{"formula": "ScTiPt4Al2", "sg": "#123", "xc": "WC", "density of states within about 0.2 eV of the Fermi energy [states/eV per atom]": 0.564}
{"formula": "ordered Cd0.25Hg0.375Zn0.375Te", "sg": "#156", "xc": "B1WC", "calculated band gap E_g [eV]": 0.8}
{"formula": "Sn3CdSSe3", "sg": "#160", "xc": "HISS", "atomic volume [Å^3/atom]": 27}
{"formula": "Ca2Fe2OS2F2", "sg": "I4/mmm", "xc": "PET-OMat-S (machine-learned potential)", "atomic volume [Å^3/atom]": 16}